DFT results

Within r²SCAN+U, Fe4Mo2O9 (P-1) is found to have a magnetisation with spins free to turn of 0.44 T and a net moment per magnetic atom with spins free to turn of 1.03 μB.
Within r²SCAN+U+rVV10, Fe3(PO4)(OH)6·3H2O (C2/m) is found to have a magnetisation with spins free to turn of 0.00 T and a net moment per magnetic atom with spins free to turn of 0.00 μB.